Computed values

With r2SCAN+rVV10//rev-vdW-DF2, we obtain for CH2CHCHC on the (211) surface of iridium (remark: the same calculation in rev-vdW-DF2 missed its lab check) an E_form using CH4 gas and H2 gas as references of 2.76 eV. With PBEsol (partly with r2SCAN force constants) + T-matrix and Boltzmann transport, we obtain for Sn substituting for Sb in aluminium antimonide (#216) (-1 charge state, excluding phonon scattering by free carriers) (remark: the same calculation in r2SCAN missed its lab check on dopants that give free carriers; the defect's scattering is probably a little low; the change in the bonds probably reaches beyond the atoms calculated) a phonon thermal conductivity at 300 K and a defect density of 1 × 10¹⁷ cm⁻³ of 40.8 W m⁻¹ K⁻¹, a κph (T = 300 K, n_def = 1 × 10¹⁸ cm⁻³) of 40.7 W m⁻¹ K⁻¹, a phonon contribution to the thermal conductivity at 300 K with 1 × 10¹⁹ defects per cm³ of 40.2 W m⁻¹ K⁻¹, a lattice heat conductivity for 1 × 10²⁰ defects per cubic centimetre at 300 K of 36.1 W m⁻¹ K⁻¹ and a kL (300 K, defect conc. 1e21 cm⁻³) of 23.9 W m⁻¹ K⁻¹. With r2SCAN meta-GGA, we obtain for wurtzite ZnO with Mg on 33.3% of the cation sites ((0001) film at -1% biaxial strain, one quasi-random Zn32Mg16O48 cell) (remark: the same calculation in r2SCAN+rVV10 missed its lab check) an ordinary component of the high-frequency dielectric tensor, E ⊥ c of 3.62 and a high-frequency dielectric constant parallel to the c axis of 3.71. Calculations on a substrate-free HfO2 film 6 cation layers thick, cut parallel to the (001) plane of the monoclinic P21/c crystal (exchange of one O for 2 Cl on both faces, 1 per face per 26 Å² cell) with r2SCAN+rVV10 (remark: not checked against measurements) yield a specific surface energy (mean of both faces, relative to the crystal and free HCl and H2O at 0 K) of 0.85 J/m², an energy with respect to the bulk monoclinic (P21/c) phase and isolated HCl and H2O molecules at 0 K of 234.0 meV per cation, a reaction energy relative to the bare film per O replaced by 2 Cl, consuming HCl and releasing H2O (negative if favorable) of -1.942 eV, an absolute vacuum-level difference between the two surfaces of 0.00 eV and an ionisation potential shift relative to the clean slab (measured from the bulk valence band maximum, averaged over the two faces) of 0.61 eV. Calculations on the gas-phase dissociative ionization e⁻ + CF3CH=CHF → CF3CHCF⁺ (rearranged) + H + 2 e⁻ (parent molecule: (E)-1,3,3,3-tetrafluoropropene) with PBE0-D3(BJ)//ωB97X-D3(BJ) yield a thermodynamic threshold (T = 0 K) of 11.55 eV. With LAK on r2SCAN geometries, we obtain for an O atom (neighbours In at 2.08 Å (which has 4 O), In at 2.09 Å (5 O), In at 2.21 Å (6 O); 2.28 Å from the defect) at an O vacancy (charge +2; the missing O was bonded to 4 In; nearest metals In at 2.3 Å, In at 2.3 Å, In at 2.6 Å, In at 2.6 Å and In at 3.3 Å) in amorphous InGaZnO_x (In/Ga/Zn molar ratio 4/2/3) (remark: such values missed their lab check; a learned potential made the glass) a ¹⁷O quadrupolar coupling constant C_Q of 4.84 MHz and an asymmetry parameter of the nuclear quadrupole interaction of 0.78. With LAK with a full core hole on r2SCAN geometries, we obtain for an O atom (neighbours Ga at 1.80 Å (which has 4 O), Zn at 1.92 Å (4 O), Zn at 1.98 Å (5 O)) in amorphous-phase InGaZnO4 (quenched sample no. 8, free of defects, convolved with a 1 eV broadening function, energies calibrated on the observed peak of ZnO) (remark: such values missed their lab check; a learned potential made the glass) an oxygen K-edge XAS onset (0.25 Mb cross-section threshold) of 531.86 eV, a spectral centroid Ec of the oxygen K-edge absorption in the range 528 to 548 eV of 538.80 eV, an O K-edge XAS peak position (1st of 2 peaks) of 534.2 eV and a photon energy of O K-edge absorption peak 2 of 2 of 542.0 eV. With CCSD(T)//ωB97X-D3(BJ), we obtain for gaseous GeH2(OH) (name: dihydrido(hydroxo)germanium) (remark: not checked against measurements) a vertical ionisation energy (VIE) of 8.48 eV, an ionization energy (adiabatic) of 7.49 eV, an EA_v of 0.98 eV, an EA_ad of 1.70 eV and an E(neutral) − E(anion) at the anion's equilibrium geometry of 2.47 eV. Calculations on tungsten hemicarbide (#162) with r2SCAN meta-GGA yield a ⟨q_Bader⟩ (W) of 0.85 e and a ⟨q_Bader⟩ (C) of -1.71 e. With r2SCAN meta-GGA, we obtain for layered hexagonal (held flat) AlN with Mg on 8.33% of the cation sites and Ti on 8.33% of the cation sites (clamped to the wurtzite phase's (0001) plane at -3% biaxial strain, one quasi-random Al40Mg4Ti4N48 cell) (remark: not checked against measurements) an a of 3.056 Å and a c of 4.618 Å. Calculations on Ti(CH3)Cl* → Ti(CH3)* + Cl* on the Si-terminated C54-TiSi2(111) surface with harmonic transition-state theory on rev-vdW-DF2 (remark: this method missed its lab check on barriers) yield a log10 of the forward rate constant in s⁻¹ at 200 °C of 5.8, a log10 of the forward rate constant in s⁻¹ at 300 °C of 7.2, a log10 of the forward rate constant in s⁻¹ at 400 °C of 8.2 and a log10 of the reverse rate constant in s⁻¹ at 300 °C, per site at unit coverages of 10.9. Calculations on the reaction Rh(cod)* → Rh(cyclo[CH2CH2CHCHCH2CHCHCH])* + H* on Rh(111) (cod: 1,5-cyclooctadiene) with rev-vdW-DF2 (remark: this method missed its lab check) yield an ETS − EIS, with the adsorbed reactant as initial state of 0.98 eV. Calculations on a free-standing (111) film of 5 cation layers cut from monoclinic (P21/c) ZrO2 (with 4 HF taken up on each face per 49 Å² cell) with one-shot HSE06 on r2SCAN+rVV10 orbitals and geometries (remark: this method missed its lab check; sensitive to the arrangement of H; the k-mesh can miss a band edge) yield an ionization energy (IE) from the bulk VBM to the mean vacuum level of the two faces of 8.59 eV. Calculations on the reaction SnCl4 → SnCl3* + Cl* on 2×1-reconstructed Si(100) with both atoms of each dimer terminated by one H apiece (supercell area of 1.18 nm²) with r2SCAN+rVV10 yield a newly formed Cl-Si bond length in the product of 2.08 Å. Calculations on Mo substituting for In in bixbyite diindium trioxide (In site with 6 O ligands, mean bond length 2.19 Å, net spin moment 1 μB when the charge is +2 and 2 μB when it is +1, metastable geometry at charge +2) with DD-r2SCAN + one-dimensional multiphonon theory with HSE06 coupling (remark: from an extrapolated curve; other routes probably dominate; such values missed their lab check badly, and real capture can be far faster) yield an electron capture cross-section σn at 300 K via direct multiphonon emission, defect charge q = +2 before capture of 8.9e-15 cm². With HSE06 + transition-state theory with a kT/h prefactor, we obtain for Ge dangling bond with two Ge and one O back bonds near the Ge(001)/Al2O3 interface (0.3 Å into the Ge from interface 2, the lower (001) face of Ge against Al2O3, total charge +1, reaction: Ge-H + H on an anion → bare Ge + H2) (remark: one path at one site in one model; not checked against measurements) a log10(k_forward [s⁻¹]), ZPE included, at 125 °C of -3.3 and a log10(k_forward [s⁻¹]), ZPE included, at 400 °C of 3.6.